Computed values

Task: estimate the transition-state theory on optB88-vdW//r2SCAN+rVV10 result for the reaction Ru(tmm)(CO)3 → Ru(tmm)(CO)2* + CO* (Ru(tmm)(CO)3 = tricarbonyl(trimethylenemethane)ruthenium) at a full inhibitor layer of 1,2-ethanedithiol (bound by ethanedithiol → C2H5S2* + ½ H2; 3.2 per nm²), less one molecule per cell, on bare Ru(0001) (1.57 nm² cell, gas at 10 Pa) (remark: not checked against measurements; an unconfirmed saddle; other bonds change too; the product can fall back, so it assumes a further step that takes 1 s; with estimated vibrations).
Answer: log10 of the net turnover frequency in s⁻¹ at 150 °C, neglecting competing reactions -4.7, log10 of the net turnover frequency in s⁻¹ at 250 °C, neglecting competing reactions -3.8 and log10 of the net turnover frequency in s⁻¹ at 350 °C, neglecting competing reactions -3.2

Q: What does transition-state theory on r2SCAN+rVV10 give for the reaction RuO4 → RuO3* + O* at a full inhibitor layer of butyltrihydroxysilane (bound by Si(nBu)(OH)3 → SiC4H11O3* + ½ H2; 5.6 per nm²) on bare TiN(100) (1.78 nm² cell, gas at 10 Pa) (remark: not checked against measurements; from a constrained structure, not a true saddle; with estimated vibrations)?
A: The log10(ν / s⁻¹) of the reaction out of the adsorbed state at 250 °C is 10.8 and the log10 of the forward rate constant from the adsorbed state (s⁻¹) at 250 °C is -17.5.

Q: What does transition-state theory on optB88-vdW//r2SCAN+rVV10 give for the reaction O-H* + HfCp(NMe2)3 → O-Hf(C5H5)(NMe2)2* + HNMe2 (HfCp(NMe2)3 = (cyclopentadienyl)tris(dimethylamido)hafnium) at a full inhibitor layer of (dimethylamino)dimethyl(octyl)silane (bound by SiMe2(nOct)(NMe2) + H* → SiC10H23* + C2H7N; 2.8 per nm²) on a-SiO2 (4.1 OH/nm²) (1.45 nm² periodic slab, gas held at 10 Pa) (remark: not checked against measurements; from a constrained structure, not a true saddle; one patch of a glass that a learned potential made; the slab has a lower form; with estimated vibrations)?
A: The log10 of the forward rate constant from the adsorbed state (s⁻¹) at 250 °C is -38.5.

Task: estimate the transition-state theory on r2SCAN+rVV10 result for the reaction HfCp(NMe2)3 → C11H22HfN3* + H* (by C-H scission; HfCp(NMe2)3 = (cyclopentadienyl)tris(dimethylamido)hafnium) at a full inhibitor layer of aniline (bound by aniline → C6H6N* + ½ H2; 2.7 per nm²) on bare W(110) surface (1.48 nm² periodic slab, gas held at 10 Pa) (remark: not checked against measurements; a product has no bond to the surface, and might desorb; with estimated vibrations).
Answer: decadic logarithm of the reverse reaction rate constant, k in s⁻¹, at 250 °C 8.4

Q: What does transition-state theory on optB88-vdW//r2SCAN+rVV10 give for the reaction [C8H17O3P]H* + Ru(EtCp)2 → [C8H17O3P]Ru(EtCp)* + EtCpH (Ru(EtCp)2 = bis(ethylcyclopentadienyl)ruthenium) at a full inhibitor layer of octylphosphonic acid (bound by OctPO3H2 → PC8H18O3* + ½ H2; 5.4 per nm²), less one molecule per cell, on bare Cu(111) (1.48 nm² cell, gas at 10 Pa) (remark: not checked against measurements; from a constrained structure, not a true saddle; the final products' energy is unknown; the reference layer relaxed to a lower form; with estimated vibrations)?
A: The log10 of the net turnover frequency in s⁻¹ at 150 °C, neglecting competing reactions is -79.6, the log10 of the net turnover frequency in s⁻¹ at 250 °C, neglecting competing reactions is -64.5 and the log10 of the net turnover frequency in s⁻¹ at 350 °C, neglecting competing reactions is -54.2.

Q: What does transition-state theory on HSE06-D3(BJ)//r2SCAN+rVV10 give for the reaction O-[C4H12NSi]* + Hf(NEtMe)4 → O-Hf(NEtMe)3* + [C4H12NSi]NEtMe (Hf(NEtMe)4 = tetrakis(ethylmethylamido)hafnium) at a full inhibitor layer of bis(dimethylamino)dimethylsilane (bound by SiMe2(NMe2)2 + H* → SiC4H12N* + C2H7N; 1.7 per nm²) on a-HfO2 (6.7 OH/nm²) (1.19 nm² periodic slab, gas held at 10 Pa) (remark: not checked against measurements; a higher saddle may lie on the way; from a constrained structure, not a true saddle; one patch of a glass that a learned potential made; other bonds change too; the true top may be higher; with estimated vibrations)?
A: The log10 of the net turnover frequency in s⁻¹ at 150 °C, neglecting competing reactions is -17.6, the log10 of the net turnover frequency in s⁻¹ at 250 °C, neglecting competing reactions is -15.3 and the log10 of the net turnover frequency in s⁻¹ at 350 °C, neglecting competing reactions is -13.7.